Calculated properties

compound, system, functional, remark, result
Si-rich a-SiN:H with 13 at.% H (Si₅₂N₅₆H₁₆ model), "reaction Si-N + HCl → Si-Cl + H-N of one molecule with one Si-N bond, one site selected as typical, initial bond length 1.75 Å, attacked Si linked to 1 H and 3 N, leaving-group N to 3 Si at 108° and 133° to the bond being broken", transition-state theory on r2SCAN+rVV10, not checked against measurements; the glass is a bond-switching model; the highest of 2 saddles; no tunnelling or back reaction, pre-exponential factor including the ZPE term at 900 °C (log10 of the value in s⁻¹) 13.1
BPSG with an atomic ratio B:P:Si = 3:2:14 (modeled as Si₂₈B₆P₄O₇₅), "reaction B-O + CH3OH → B-OCH3 + H-O of one molecule with one B-O bond, one 1.35 Å bond screened for low product energy, nearest neighbours 3 O for the attacked B and 1 B plus 1 Si for the leaving O, whose bond angle is 155°", transition-state theory on r2SCAN+rVV10, not checked against measurements; the glass is a bond-switching model; a higher saddle may lie on the way; no tunnelling or back reaction, "pre-exponential factor including the ZPE term at 25 °C (log10 of the value in s⁻¹) 14.9; log10 of the rate constant in s⁻¹ from the pre-reaction complex at 400 °C 2.5; log10 of the reaction rate per bond in s⁻¹ at 400 °C, in equilibrium with the gas at 1 bar -2.6; pre-exponential factor including the ZPE term at 400 °C (log10 of the value in s⁻¹) 13.9; log10 of the rate constant in s⁻¹ from the pre-reaction complex at 900 °C 7.1; log10 of the reaction rate per bond in s⁻¹ at 900 °C, in equilibrium with the gas at 1 bar 0.0"
amorphous GeSe, "reaction Ge-Ge + CH3OH → Ge-OCH3 + H-Ge of one molecule with one Ge-Ge bond, at one 2.47 Å bond picked as typical, with the attacked Ge bonded to 2 Se and 2 Ge, and the leaving Ge to 2 Se and 2 Ge at angles of 91°, 102° and 151° to the bond", transition-state theory on r2SCAN+rVV10, not checked against measurements; a learned potential made the glass; no tunnelling or back reaction, "pre-exponential factor including the ZPE term at 25 °C (log10 of the value in s⁻¹) 14.8; log10 of the rate constant in s⁻¹ from the pre-reaction complex at 400 °C -7.0; log10 of the reaction rate per bond in s⁻¹ at 400 °C, in equilibrium with the gas at 1 bar -10.5; pre-exponential factor including the ZPE term at 400 °C (log10 of the value in s⁻¹) 13.4; log10 of the rate constant in s⁻¹ from the pre-reaction complex at 900 °C 1.3; log10 of the reaction rate per bond in s⁻¹ at 900 °C, in equilibrium with the gas at 1 bar -4.0"
a-Zn₂SiO₄, "reaction Zn-O + H2 → Zn-H + H-O of one molecule with one Zn-O bond, for cleavage of one typical Zn–O bond of length 2.07 Å, Zn center bound to 5 O, departing O bound to 1 Si and 3 Zn, angles at O of 96°, 117° and 121° to the bond", transition-state theory on r2SCAN+rVV10, not checked against measurements; a learned potential made the glass; reducing the cations instead may be far more favourable; a higher saddle may lie on the way; no tunnelling or back reaction, pre-exponential factor including the ZPE term at 25 °C (log10 of the value in s⁻¹) 12.4; pre-exponential factor including the ZPE term at 400 °C (log10 of the value in s⁻¹) 12.6; pre-exponential factor including the ZPE term at 900 °C (log10 of the value in s⁻¹) 12.6
amorphous GeS2, "reaction Ge-S + H2S → Ge-SH + H-S of one molecule with one Ge-S bond, at one 2.21 Å bond picked as typical, with the attacked Ge bonded to 4 S, and the leaving S to 2 Ge at an angle of 98° to the bond", transition-state theory on r2SCAN+rVV10, not checked against measurements; a learned potential made the glass; no tunnelling or back reaction, "pre-exponential factor including the ZPE term at 25 °C (log10 of the value in s⁻¹) 14.1; log10 of the rate constant in s⁻¹ from the pre-reaction complex at 400 °C 5.4; log10 of the reaction rate per bond in s⁻¹ at 400 °C, in equilibrium with the gas at 1 bar -5.2; pre-exponential factor including the ZPE term at 400 °C (log10 of the value in s⁻¹) 13.2; log10 of the rate constant in s⁻¹ from the pre-reaction complex at 900 °C 8.5; log10 of the reaction rate per bond in s⁻¹ at 900 °C, in equilibrium with the gas at 1 bar -0.6"
densified glassy SiO₂, "reaction Si-O + HCl → Si-Cl + H-O of one molecule with one Si-O bond, single site chosen for a low-energy product: bond length 1.65 Å, Si under attack with 4 O neighbors, departing O with 2 Si neighbors and a bond angle of 123°", transition-state theory on r2SCAN+rVV10, not checked against measurements; the glass is a bond-switching model; no tunnelling or back reaction, pre-exponential factor including the ZPE term at 900 °C (log10 of the value in s⁻¹) 13.0
"SiCO glass without hydrogen (carbon content 9 at.%, represented by Si₄₂C₁₀O₆₄)", "reaction Si-O + HBr → Si-Br + H-O of one molecule with one Si-O bond, attack at the Si of one SiO4 unit, 1.63 Å bond taken as typical, leaving O shared by 2 Si with a bridging angle of 134°", transition-state theory on r2SCAN+rVV10, not checked against measurements; the glass is a bond-switching model; the attacked bond doesn't fully break; no tunnelling or back reaction, "pre-exponential factor including the ZPE term at 25 °C (log10 of the value in s⁻¹) 10.9; log10 of the rate constant in s⁻¹ from the pre-reaction complex at 400 °C -5.9; log10 of the reaction rate per bond in s⁻¹ at 400 °C, in equilibrium with the gas at 1 bar -10.0; pre-exponential factor including the ZPE term at 400 °C (log10 of the value in s⁻¹) 11.3; log10 of the rate constant in s⁻¹ from the pre-reaction complex at 900 °C 1.6; log10 of the reaction rate per bond in s⁻¹ at 900 °C, in equilibrium with the gas at 1 bar -3.5"
hydrogenated amorphous silicon carbide (SiC:H) with 42% H (modelled as Si40C44H60), "reaction Si-CH3 + H2S → Si-SH + CH4 of one molecule with one Si-CH3 bond, at one 1.85 Å bond picked for a low transition state, with the attacked Si bonded to 4 C, and the leaving C to 3 H and 1 Si at angles of 105°, 111° and 116° to the bond", transition-state theory on r2SCAN+rVV10, not checked against measurements; the glass is a bond-switching model; no tunnelling or back reaction, pre-exponential factor including the ZPE term at 900 °C (log10 of the value in s⁻¹) 13.0
a-GeSe₂, "reaction Se-Se + HCl → Se-Cl + H-Se of one molecule with one Se-Se bond, at one 2.4 Å bond picked for a low transition state, with the attacked Se bonded to 1 Ge and 1 Se, and the leaving Se to 1 Ge and 1 Se at an angle of 94° to the bond", transition-state theory on r2SCAN+rVV10, "not checked against measurements; a learned potential made the glass; the highest of 2 saddles; rough, as the saddle's unstable mode wasn't resolved; no tunnelling or back reaction", "pre-exponential factor including the ZPE term at 25 °C (log10 of the value in s⁻¹) 12.7; log10 of the rate constant in s⁻¹ from the pre-reaction complex at 400 °C 3.9; log10 of the reaction rate per bond in s⁻¹ at 400 °C, in equilibrium with the gas at 1 bar -4.7; pre-exponential factor including the ZPE term at 400 °C (log10 of the value in s⁻¹) 12.8; log10 of the rate constant in s⁻¹ from the pre-reaction complex at 900 °C 7.7; log10 of the reaction rate per bond in s⁻¹ at 900 °C, in equilibrium with the gas at 1 bar -0.2"
borosilicate glass with four B to 15 Si (modelled as Si30B8O72), "reaction Si-O + NH3 → Si-NH2 + H-O of one molecule with one Si-O bond, at one 1.61 Å bond picked as typical, with the attacked Si bonded to 4 O, and the leaving O to 2 Si at an angle of 153° to the bond", transition-state theory on r2SCAN+rVV10, "not checked against measurements; the glass is a bond-switching model; other bonds change too; includes the molecule's move from another atom, where it may react more easily; no tunnelling or back reaction", pre-exponential factor including the ZPE term at 25 °C (log10 of the value in s⁻¹) 15.5; log10 of the rate constant in s⁻¹ from the pre-reaction complex at 400 °C -3.1; pre-exponential factor including the ZPE term at 400 °C (log10 of the value in s⁻¹) 14.1; log10 of the rate constant in s⁻¹ from the pre-reaction complex at 900 °C 3.8; pre-exponential factor including the ZPE term at 900 °C (log10 of the value in s⁻¹) 13.7
a-HfSiO₄, "reaction Si-O + HCl → Si-Cl + H-O of one molecule with one Si-O bond, at a representative 1.65 Å Si–O bond, with the attacked Si coordinated by 4 O, and the leaving O by 1 Si and 2 Hf at 125° and 137° to that bond", transition-state theory on r2SCAN+rVV10, "not checked against measurements; a learned potential made the glass; the highest of 2 saddles; rough, as the saddle's unstable mode wasn't resolved; leaves out any barrier to the bond's final parting; no tunnelling or back reaction", pre-exponential factor including the ZPE term at 25 °C (log10 of the value in s⁻¹) 11.5; pre-exponential factor including the ZPE term at 400 °C (log10 of the value in s⁻¹) 12.1; pre-exponential factor including the ZPE term at 900 °C (log10 of the value in s⁻¹) 12.3
a-ZrSiO₄, "reaction Si-O + H2 → Si-H + H-O of one molecule with one Si-O bond, at one 1.67 Å bond selected for low product energy, attacked Si coordinated by 4 O, leaving O by 1 Si and 2 Zr, its other bonds at 98° and 105° to the breaking bond", transition-state theory on r2SCAN+rVV10, not checked against measurements; a learned potential made the glass; no tunnelling or back reaction, pre-exponential factor including the ZPE term at 25 °C (log10 of the value in s⁻¹) 11.5; pre-exponential factor including the ZPE term at 400 °C (log10 of the value in s⁻¹) 11.6; pre-exponential factor including the ZPE term at 900 °C (log10 of the value in s⁻¹) 11.5
a-As₂Se₃, "reaction As-As + HF → As-F + H-As of one molecule with one As-As bond, single As–As bond (2.57 Å) chosen for a low TS energy, attacked As with 2 Se and 1 As neighbours, leaving As with 2 Se and 1 As neighbours at angles of 93° and 104° to the bond", transition-state theory on r2SCAN+rVV10, "not checked against measurements; a learned potential made the glass; other bonds change too; the highest of 2 saddles; rough, as the saddle's unstable mode wasn't resolved; no tunnelling or back reaction", "pre-exponential factor including the ZPE term at 25 °C (log10 of the value in s⁻¹) 12.3; log10 of the rate constant in s⁻¹ from the pre-reaction complex at 400 °C 3.4; log10 of the reaction rate per bond in s⁻¹ at 400 °C, in equilibrium with the gas at 1 bar -0.5; pre-exponential factor including the ZPE term at 400 °C (log10 of the value in s⁻¹) 12.1; log10 of the rate constant in s⁻¹ from the pre-reaction complex at 900 °C 7.1; log10 of the reaction rate per bond in s⁻¹ at 900 °C, in equilibrium with the gas at 1 bar 2.4"
"phosphosilicate glass (P/Si molar ratio 0.125, simulated as Si₃₂P₄O₇₄)", "reaction P=O + HCl → P(Cl)-OH of one molecule with one P=O bond, attack on P at one representative 1.45 Å double bond whose O is attached to 1 P, with P–O distances of 1.45, 1.57, 1.58 and 1.58 Å around the attacked atom", transition-state theory on r2SCAN+rVV10, not checked against measurements; the glass is a bond-switching model; no tunnelling or back reaction, "pre-exponential factor including the ZPE term at 25 °C (log10 of the value in s⁻¹) 10.6; log10 of the rate constant in s⁻¹ from the pre-reaction complex at 400 °C -1.1; log10 of the reaction rate per bond in s⁻¹ at 400 °C, in equilibrium with the gas at 1 bar -6.8; pre-exponential factor including the ZPE term at 400 °C (log10 of the value in s⁻¹) 11.2; log10 of the rate constant in s⁻¹ from the pre-reaction complex at 900 °C 4.3; log10 of the reaction rate per bond in s⁻¹ at 900 °C, in equilibrium with the gas at 1 bar -1.7"
a-ZnSnO₃, "reaction Zn-O + H2 → Zn-H + H-O of one molecule with one Zn-O bond, for cleavage of one typical Zn–O bond of length 2.06 Å, Zn center bound to 5 O, departing O bound to 2 Sn and 2 Zn, angles at O of 104°, 109° and 110° to the bond", transition-state theory on r2SCAN+rVV10, not checked against measurements; a learned potential made the glass; reducing the cations instead may be far more favourable; the attacked bond doesn't fully break; a higher saddle may lie on the way; no tunnelling or back reaction, pre-exponential factor including the ZPE term at 25 °C (log10 of the value in s⁻¹) 14.0; pre-exponential factor including the ZPE term at 400 °C (log10 of the value in s⁻¹) 13.2; pre-exponential factor including the ZPE term at 900 °C (log10 of the value in s⁻¹) 12.8